DFT results

With r²SCAN on HSE06 geometries, we obtain for a substitutional Ta impurity at the Zr site adjacent to a substitutional Cl impurity at the O site in monoclinic ZrO2 (charge 0, spin 1, on the O site with 3 Zr at a mean 2.09 Å, about C1 symmetry, nucleus: Zr with 6 O at 2.03 to 2.26 Å and 1 Cl at 2.61 Å, 3.63 Å from the atom with the most spin) (remark: not checked against measurements; the sign means little, as η is near 1) a quadrupole coupling eQVzz/h of ⁹¹Zr of -35.9 MHz.
Calculations on a substitutional C impurity at the O site adjacent to a substitutional Al impurity at the Hf site in HfZrO4 [No. 7] (polar orthorhombic phase, Hf and Zr in alternate (001) planes, charge 0, spin 1/2, on the O site with 2 Hf and 1 Zr at a mean 2.11 Å, about C1 symmetry, nucleus: Zr with 7 O at 2.03 to 2.78 Å and 1 C at 2.31 Å, 2.31 Å from the atom with the most spin) with DD-PBE0 on HSE06 geometries yield a quadrupole coupling eQVzz/h of ⁹¹Zr of 23.9 MHz and a net spin on the atom (in its Voronoi cell) of 0.002 electrons.